Computed values

1. orthorhombic Al2O4Pb [Ama2]: r2SCAN net magnetic moment 0.0 μB/atom